Computed values

NiPt (P63/mmc), (10-10) surface / r2SCAN meta-GGA / surface energy per unit area 1.67 J/m^2
Sc3WRe5 (001) surface (No. 74) / r2SCAN meta-GGA / surface energy per unit area 2.98 J/m^2
Ta3Ga2C2 (0001) surface (No. 164) / r2SCAN meta-GGA / surface energy per unit area 1.51 J/m^2
W3NiGa2C (311) surface (No. 227), ISPIN = 1 / r2SCAN meta-GGA / surface energy per unit area 2.43 J/m^2
Mn2Sc3AlO8 (P4332), (210) surface / r2SCAN+U / surface energy per unit area 1.62 J/m^2
Y5As4Te (010) surface (No. 71) / r2SCAN+rVV10 / surface energy per unit area 0.78 J/m^2
CaO (P63/mmc), (10-13) surface / r2SCAN meta-GGA / surface energy per unit area 1.29 J/m^2; vs measured: CaO (Fm-3m): mean surface energy = 1.31 J/m² (296 K, total surface energy, heat of solution)
monoclinic cobalt monogermanide (110) surface, ISPIN = 1 / RPBE / surface energy per unit area 1.30 J/m^2
HfTa3 (100) surface (No. 225) / r2SCAN+rVV10 / surface energy per unit area 2.56 J/m^2
CrSn6Ge6Te13 (P1), (001) surface / r2SCAN meta-GGA (remark: perhaps lowered by a distortion) / surface energy per unit area 0.26 J/m^2
ScAl2Ge (I4/mmm), (112) surface / r2SCAN meta-GGA / surface energy per unit area 1.18 J/m^2
K3Nb3O6(BO3)2 (100) surface (No. 26) / r2SCAN meta-GGA / surface energy per unit area 1.09 J/m^2
Ti2Fe4SnSi (211) surface (No. 123) / r2SCAN meta-GGA (remark: may be polar) / surface energy per unit area 2.22 J/m^2
Ta2Fe3Ge2 (R3m), (11-20) surface, no spin / r2SCAN meta-GGA / surface energy per unit area 2.56 J/m^2
GdAg11GaAs3Se16 (001) surface (No. 8) / r2SCAN meta-GGA (remark: perhaps lowered by a distortion) / surface energy per unit area 0.24 J/m^2
CsK7 (Fm-3m), (110) surface / r2SCAN meta-GGA / surface energy per unit area 0.12 J/m^2
Ba3Ru2O9 (001) surface (No. 63) / r2SCAN meta-GGA / surface energy per unit area 0.29 J/m^2
CsAlAs2Se5 (P1), (-111) surface / r2SCAN meta-GGA / surface energy per unit area 0.32 J/m^2
Mn3Co4Si (116) surface (No. 139) / r2SCAN meta-GGA / surface energy per unit area 2.47 J/m^2
DyIn3O6 (Pcca), (101) surface / r2SCAN meta-GGA / surface energy per unit area 1.30 J/m^2
SrNdAlGeO6 (210) surface (No. 85) / r2SCAN meta-GGA / surface energy per unit area 1.48 J/m^2
Ni2B (dinickel boride) (No. 64), (311) slab, ISPIN = 1 / r2SCAN meta-GGA / surface energy per unit area 2.24 J/m^2
Cu4Mg4NiO9 (40-1) surface (No. 8) / r2SCAN meta-GGA / surface energy per unit area 0.96 J/m^2
Na2Co5O10 (01-1) surface (No. 2) / r2SCAN+U+rVV10 (remark: may be polar) / surface energy per unit area 1.05 J/m^2
Cu(HSO4)2 (P21/c), (001) surface / r2SCAN+U+rVV10 / surface energy per unit area 0.38 J/m^2
Ni4PtB3 (111) surface (No. 140), ISPIN = 1 / r2SCAN meta-GGA (remark: perhaps lowered by a distortion) / surface energy per unit area 1.67 J/m^2
In4GeS4 (110) surface (No. 205) / r2SCAN meta-GGA / surface energy per unit area 0.66 J/m^2
Cs2Sr3Ti4O11F2 (100) surface (No. 42) / r2SCAN+rVV10 / surface energy per unit area 0.18 J/m^2
OsGe2 (Cmce), (001) surface / r2SCAN+rVV10 / surface energy per unit area 1.74 J/m^2
MgCoGa2 (Pnma), (210) surface, no spin / r2SCAN meta-GGA / surface energy per unit area 1.33 J/m^2
In4Te3Se (111) surface (No. 13) / r2SCAN+rVV10 / surface energy per unit area 0.41 J/m^2
LiMg4GaF12 (101) surface (No. 109) / r2SCAN meta-GGA / surface energy per unit area 0.84 J/m^2